First-principles data

K2PdH4 (space group I4/mmm)
functional: DFT (r2SCAN)
highest phonon frequency: 1882 cm-1
mean phonon frequency: 623 cm-1
Debye temperature of the mean phonon frequency: 1196 K
widest phonon gap: 666 cm-1
zero point energy: 115.9 meV/atom
isochoric specific heat at 298 K: 0.555 J/(g K)

ordered Hg0.25Cd0.75Te (space group P-43m)
functional: r2SCAN+rVV10
highest phonon frequency: 161 cm-1
highest longitudinal phonon frequency at gamma: 161 cm-1
mean phonon frequency: 97 cm-1
Debye temperature of the mean phonon frequency: 186 K
widest phonon gap: 7 cm-1
zero point energy: 18.0 meV/atom

Gd2NBr3 (space group P-1)
functional: r2SCAN+rVV10
highest phonon frequency: 646 cm-1
mean phonon frequency: 174 cm-1
Debye temperature of the mean phonon frequency: 335 K
widest phonon gap: 173 cm-1
zero point energy: 32.4 meV/atom
isochoric specific heat at 298 K: 0.241 J/(g K)

PtGaCrO6 (space group P42nm)
functional: DFT (r2SCAN)
remark: may be too low, without LO-TO splitting
highest phonon frequency: 756 cm-1

GaNaK2P2 (space group Ibam)
functional: r2SCAN+rVV10
highest phonon frequency: 322 cm-1
highest longitudinal phonon frequency at gamma: 322 cm-1
mean phonon frequency: 169 cm-1
Debye temperature of the mean phonon frequency: 324 K
widest phonon gap: 11 cm-1
zero point energy: 31.4 meV/atom

BaLiAs (space group P-6m2)
functional: r2SCAN+rVV10
highest phonon frequency: 383 cm-1
highest longitudinal phonon frequency at gamma: 383 cm-1
mean phonon frequency: 179 cm-1
Debye temperature of the mean phonon frequency: 344 K
widest phonon gap: 156 cm-1
zero point energy: 33.3 meV/atom

alpha-Mg4B2S6O25
functional: DFT (r2SCAN)
highest phonon frequency: 1478 cm-1
highest longitudinal phonon frequency at gamma: 1476 cm-1
mean phonon frequency: 560 cm-1
Debye temperature of the mean phonon frequency: 1075 K
widest phonon gap: 134 cm-1
zero point energy: 104.2 meV/atom

NbLa2RbO6 (space group C2/m)
functional: DFT (r2SCAN)
highest phonon frequency: 828 cm-1
highest longitudinal phonon frequency at gamma: 828 cm-1
mean phonon frequency: 297 cm-1
Debye temperature of the mean phonon frequency: 570 K
widest phonon gap: 49 cm-1
zero point energy: 55.2 meV/atom